| crystal | system | method | remark | result |
|---|---|---|---|---|
| Mn at the Σ13 (431)[-111] symmetric tilt grain boundary in fcc Cu | one solute atom per 0.98 nm² | RPBE | only its sign in r2SCAN was checked against measurements | Rice-Wang change in work of separation per solute atom, solute at its most stable site on either fracture surface (negative if embrittling) 0.36 eV |
| C in place of Si at the Σ3 (112)[11̄0] symmetric tilt boundary of CaF2-structure CoSi₂ | 1.04 nm² per solute atom | DFT (PBEsol) | not checked against measurements; the fracture surfaces are metastable | Rice-Wang change in work of separation per solute atom, solute at its most stable site on either fracture surface (negative if embrittling) -1.32 eV |
| O at the Σ11 (332)[1-10] symmetric tilt grain boundary in bcc Mo | one solute atom per 0.93 nm² | DFT (r2SCAN) | only its sign was checked against measurements | Rice-Wang ΔW_sep per solute, no solute migration to a better surface site after cleavage (< 0 embrittling) -1.06 eV; solute-induced change in work of separation, without solute migration to a more stable surface site -0.18 J/m² |
| Cl at the coincidence interface of Rh(111) with N-terminated wurtzite AlN(000-1) | one solute atom per 0.75 nm², matched at 4:3 surface cells, rotated by 30°, AlN strained by -0.1% and -0.1% | DFT (PBEsol) | the same calculation in r2SCAN missed its lab check; an idealized interface, with no sites tried inside the AlN; includes a transfer of charge that parted faces wouldn't have | Rice-Wang ΔW_sep per solute, solute retained on the cleaved AlN surface (< 0 embrittling) -2.57 eV |
| substitutional Ru on the Ni site at the Σ3 (112)[11̄0] symmetric tilt grain boundary of CsCl-type NiAl | 0.80 nm² per solute atom | RPBE | not checked against measurements | Rice-Wang change in work of separation per solute atom, solute at its most stable site on either fracture surface (negative if embrittling) 0.04 eV |
| N at the coincidence interface of Rh(111) with O-terminated α-quartz SiO2(0001) | one solute atom per 0.81 nm², matched at 13:4 surface cells, rotated by 13.9°, SiO2 strained by -1.5% and -1.5% | DFT (PBEsol) | the same calculation in r2SCAN missed its lab check; an idealized interface, with no sites tried inside the SiO2; the fracture surfaces are metastable; the bare oxygen-rich face may have a lower form | change in Griffith work of interfacial separation per solute atom (Rice-Wang, negative if embrittling), solute on the rhodium fracture surface -1.26 eV |
| Co at the Mo(001)/TiN(001) coincidence interface | Γ = 1/0.79 atoms/nm², 8:9 interface supercell, twisted by 45°, TiN lattice strained -0.7% and -0.7% | RPBE | the same calculation in r2SCAN missed its lab check; an idealized interface, with no sites tried inside the TiN | change in Griffith work of interfacial separation per solute atom (Rice-Wang, negative if embrittling), solute on the molybdenum fracture surface 1.19 eV |
| Ti in hcp Ru at the symmetric tilt grain boundary with boundary plane (101̄1) and rotation axis [12̄10] | 0.66 nm² per solute atom | DFT (PBEsol) | only its sign in r2SCAN was checked against measurements | Rice-Wang ΔW_sep per solute, no solute migration to a better surface site after cleavage (< 0 embrittling) -0.02 eV |